Calculated properties

Ta<sub>2</sub>V<sub>3</sub>N<sub>5</sub> (space group P-6m2)
functional: r²SCAN
electronic DOS in a window of about ±0.2 eV centered on the Fermi energy: 0.075 states/eV per atom

CaPdSi (space group P4/nmm)
functional: SCAN
electronic DOS in a window of about ±0.2 eV centered on the Fermi energy: 0.556 states/eV per atom

Nb6AlBi (space group Pm-3), on the lattice of Nb6InBi
functional: vdW-DF3-opt1
electronic DOS in a window of about ±0.2 eV centered on the Fermi energy: 1.344 states/eV per atom

Y<sub>3</sub>PdAg<sub>2</sub> (space group P4/mmm), lattice parameters set to Sc<sub>3</sub>PdAg<sub>2</sub> values
functional: r²SCAN
electronic DOS in a window of about ±0.2 eV centered on the Fermi energy: 0.643 states/eV per atom
ħω_p (directional average): 5.600 eV
bare in-plane plasma frequency ω<sub>p</sub>,ab: 5.858 eV
intraband plasma energy for polarisation parallel to the c axis: 5.047 eV
ρ<sub>0λ</sub> averaged over transport directions: 9.992 10⁻¹⁶ Ω m²
basal-plane ρλ: 9.246 10⁻¹⁶ Ω m²